bilayer of α-In2Se3 (fourfold side down) sliding from AbBcA BcCaB to AbBcA CaAbC stacking, anion positions in capital letters, lowest atomic plane first by r2SCAN+rVV10 (remark: not checked against measurements; rough, as the gap is nearly or fully closed; a layer's own planes slip at some shifts, so it may keep its form only by symmetry; a change to the β form may be easier than sliding) => sliding barrier (out of AbBcA BcCaB stacking) 21.91 meV per unit cell, sliding barrier per area (out of AbBcA BcCaB stacking) 1.560 meV/Å², sliding barrier (out of AbBcA CaAbC stacking) 19.58 meV per unit cell